Calculated properties

With HSE06 on r2SCAN geometries, we obtain for a Zn atom (bonded to 4 O; 4.00 Å from the defect) at interstitial H (charge +1; as a hydroxyl; nearest metals Ga at 2.4 Å, In at 2.5 Å, In at 2.7 Å, In at 2.9 Å and In at 3.0 Å) in InGaZnO4 (amorphous) (remark: such values missed their lab check; a learned potential made the glass) a quadrupole coupling C_Q of ⁶⁷Zn of -27.8 MHz.